Within r2SCAN+rVV10, a gain peak (mostly the antisymmetric deformation of CH3 bonded to N) in the infrared difference spectrum (after less before, reacting groups only, field normal to the surface, 20 cm-1 line width) of the step Ge-H* + Hf(NMe2)4 → Ge-Hf(NMe2)3* + HNMe2 on hydrogen-terminated germanium (100)-(2×1) with one hydrogen atom at each end of every dimer (slab model with a cell area of 1.3 nm²) (remark: not checked against measurements; the product may have lower forms) is found to have an IR band strength gained per cell, quoted for a single line with the same peak height of 3.7 km/mol. A gain peak (mostly the O-H stretch of hydrogen-bonded OH bonded to Si) in the infrared difference spectrum (after less before, reacting groups only, field normal to the surface, 20 cm-1 line width) of the step O-H* + MoOCl4 → O-MoOCl3* + HCl on OH-terminated α-cristobalite SiO₂(101) with 4.9 single Si-OH groups per nm² (slab model with a cell area of 1.6 nm²) was studied in r2SCAN+rVV10 (remark: not checked against measurements; the product may have lower forms), where its IR band strength gained per cell, quoted for a single line with the same peak height equals 120 km/mol. A gain peak (mostly the symmetric C-H stretch of CH3 bonded to N) in the infrared difference spectrum (after less before, reacting groups only, field normal to the surface, 20 cm-1 line width) of the step O-H* + Hf(NMe2)4 → O-Hf(NMe2)3* + HNMe2 on AlN(10-10), with one OH on each top Al and one H on each top N (0.9 nm² cell) was studied in r2SCAN+rVV10 (remark: not checked against measurements; noisy force constants; the product may have lower forms), where its IR band strength gained per cell, quoted for a single line with the same peak height equals 83 km/mol. A gain peak (mostly the O-H stretch of OH bonded to two Hf) in the infrared difference spectrum (after less before, reacting groups only, field normal to the surface, 20 cm-1 line width) of the step O-H* + MoO2Cl2 → O-MoO2Cl* + HCl on amorphous HfO₂ surface with 6.7 OH groups per nm² (slab model with a cell area of 1.2 nm²) was studied in r2SCAN+rVV10 (remark: not checked against measurements; one small patch, and a learned potential made the glass; the product may have lower forms), where its IR band strength gained per cell, quoted for a single line with the same peak height equals 5.0 km/mol. A gain peak (mostly the symmetric C-H stretch of CH3 bonded to C) in the infrared difference spectrum (after less before, reacting groups only, field normal to the surface, 20 cm-1 line width) of the step Pt(MeCp)Me3 → Pt(MeCp)Me2* + Me* on Ru(0001) with 0.25 ML of O in hcp hollows, (2×2) (slab model with a cell area of 1.0 nm²) was studied in r2SCAN+rVV10 (remark: not checked against measurements; the product may have lower forms), where its IR band strength gained per cell, quoted for a single line with the same peak height equals 11 km/mol. Within r2SCAN+rVV10, a gain peak (mostly the C-H stretch of CH bonded to two C and Ru) in the infrared difference spectrum (after less before, reacting groups only, field normal to the surface, 20 cm-1 line width) of the step RuCp2 → Ru(C5H5)* + C5H5* on bare Mo(110) (1.1 nm² cell) (remark: not checked against measurements; the product may have lower forms) is found to have an IR band strength gained per cell, quoted for a single line with the same peak height of 2.2 km/mol. Within r2SCAN+rVV10, a gain peak (mostly the C-C stretch of CH2 bonded to C and Ru) in the infrared difference spectrum (after less before, reacting groups only, field normal to the surface, 20 cm-1 line width) of the step Ru(dmbd)(CO)3 → Ru(dmbd)(CO)2* + CO (dmbd = 2,3-dimethylbutadiene) on hydroxylated α-Al₂O₃(0001) surface with 15.3 bridging OH groups per nm² (slab model with a cell area of 1.4 nm²) (remark: not checked against measurements; the product may have lower forms) is found to have an IR band strength gained per cell, quoted for a single line with the same peak height of 4.3 km/mol. Within r2SCAN+rVV10, a gain peak (mostly the bend of CH bonded to two C and Hf; the higher in wavenumber of 2 such) in the infrared difference spectrum (after less before, reacting groups only, field normal to the surface, 20 cm-1 line width) of the step Si-H* + HfCp(NMe2)3 → Si-Hf(C5H5)(NMe2)2* + HNMe2 on hydrogen-terminated silicon (100)-(2×1) with one hydrogen atom at each end of every dimer (slab model with a cell area of 1.2 nm²) (remark: not checked against measurements; the product may have lower forms) is found to have an IR band strength gained per cell, quoted for a single line with the same peak height of 5.8 km/mol.